First-principles data

Pb<sub>15</sub>TiO<sub>17</sub> (Pmm2, orthorhombic), neutral Ti vacancy (V<sub>Ti</sub>), Ti-rich
functional: r²SCAN+rVV10
remark: ends as Pb on Ti's site, 3.9 Å from a vacancy of Pb
energy of formation: 11.73 eV

black dioptase (copper metasilicate) (R-3, rhombohedral), neutral Si vacancy (V<sub>Si</sub>), Si-rich
functional: r²SCAN
remark: ends as another defect, in which one Cu atom has moved into the empty site
energy of formation: 12.74 eV

CuMg<sub>2</sub>InS<sub>4</sub> (I-42m, tetragonal), neutral Mg vacancy (V<sub>Mg</sub>), Mg-rich
functional: r²SCAN
remark: ends as Cu on Mg's site beside a vacancy of Cu
energy of formation: 4.12 eV

pyrochlore praseodymium ruthenate, neutral Ru vacancy (V<sub>Ru</sub>), Ru-rich
functional: r²SCAN
remark: ends as Pr on Ru's site beside a vacancy of Pr
energy of formation: 3.08 eV

wurtzite-stannite Cu2HgGeS4 (Pmn21), neutral Ge vacancy, Ge-rich
functional: r²SCAN
remark: ends as Cu on Ge's site beside a vacancy of Cu
energy of formation: 1.91 eV

Nb8Mn (I4/mmm), neutral Nb vacancy, site 8i at 0.33 0 0, Nb-rich
functional: r²SCAN
remark: ends as Mn on Nb's site beside a vacancy of Mn
energy of formation: 2.23 eV

YZnSn (P63/mmc), neutral Sn vacancy, Sn-rich
functional: r²SCAN
remark: ends as Zn on Sn's site, 4.5 Å from a vacancy of Zn
energy of formation: 1.78 eV

Ba<sub>3</sub>CrN<sub>3</sub> (P6<sub>3</sub>/m, hexagonal), neutral N vacancy (V<sub>N</sub>), N-rich
functional: r²SCAN
energy of formation: 3.34 eV

Y<sub>3</sub>Mg<sub>3</sub>PdGa<sub>2</sub> (P-62m, hexagonal), neutral Y vacancy (V<sub>Y</sub>), Y-rich
functional: r²SCAN
remark: ends as Mg on Y's site beside a vacancy of Mg
energy of formation: 3.17 eV

Ag<sub>3</sub>BiSe<sub>4</sub> (C2/m, monoclinic), neutral Bi vacancy (V<sub>Bi</sub>), Bi-rich
functional: r²SCAN
remark: ends as Ag on Bi's site beside a vacancy of Ag
energy of formation: 1.83 eV

TiSnO<sub>4</sub> (Cm, monoclinic), neutral Ti vacancy (V<sub>Ti</sub>), site 2a at 0 0 0, Ti-rich
functional: r²SCAN
energy of formation: 14.59 eV

4H-silicon carbide, neutral C vacancy (V<sub>C</sub>), site 2a at 0 0 0.19, C-rich
functional: r²SCAN
energy of formation: 4.93 eV

Ca<sub>3</sub>Si<sub>9</sub>B<sub>36</sub>C (R3m, rhombohedral), neutral Si vacancy (V<sub>Si</sub>), site 3a at 0 0 0.71, Si-rich
functional: r²SCAN
remark: ends as B on Si's site beside a vacancy of B
energy of formation: 3.57 eV

LuMn<sub>4</sub>Al<sub>8</sub> (I4/mmm, tetragonal), neutral Al vacancy (V<sub>Al</sub>), site 8i at 0.34 0 0, Al-rich
functional: r²SCAN
energy of formation: 2.26 eV

copper zinc silicon selenide (Pmn2<sub>1</sub>, orthorhombic), neutral Si vacancy (V<sub>Si</sub>), Si-rich
functional: r²SCAN
remark: ends as Cu on Si's site beside a vacancy of Cu
energy of formation: 1.61 eV

Rh2Sn (Pnma), neutral Sn vacancy, Sn-rich
functional: r²SCAN
remark: ends as Rh on Sn's site, 5.0 Å from a vacancy of Rh
energy of formation: 2.78 eV

TbAu2In (Fm-3m), neutral In vacancy, In-rich
functional: r²SCAN
remark: ends as Au on In's site beside a vacancy of Au
energy of formation: 1.23 eV

LaPd<sub>2</sub>In (P6<sub>3</sub>/mmc, hexagonal), neutral In vacancy (V<sub>In</sub>), In-rich
functional: r²SCAN
remark: ends as Pd on In's site beside a vacancy of Pd
energy of formation: 1.98 eV

stannite-type Cu<sub>2</sub>CdSiTe<sub>4</sub>, neutral Si vacancy (V<sub>Si</sub>), Si-rich
functional: r²SCAN+rVV10
remark: ends as Cu on Si's site, 4.2 Å from a vacancy of Cu
energy of formation: 1.13 eV

BaAg<sub>2</sub>CuV<sub>2</sub>O<sub>8</sub> (P-1, triclinic), neutral Ba vacancy (Vac<sub>Ba</sub>), Ba-rich
functional: r²SCAN
energy of formation: 9.13 eV

Ti3SnO8 (Immm), neutral Ti vacancy, site 2a at 0 0 0, Ti-rich
functional: r²SCAN
energy of formation: 13.96 eV

CoPt<sub>5</sub> (Cmmm, orthorhombic), neutral Pt vacancy (V<sub>Pt</sub>), site 2c at 0.5 0 0.5, Pt-rich
functional: r²SCAN
remark: ends as Co on Pt's site beside a vacancy of Co
energy of formation: 1.00 eV

Cu<sub>2</sub>MnSiSe<sub>4</sub> (Pmn2<sub>1</sub>, orthorhombic), neutral Si vacancy (V<sub>Si</sub>), Si-rich
functional: r²SCAN
remark: ends as Mn on Si's site beside a vacancy of Mn
energy of formation: 2.02 eV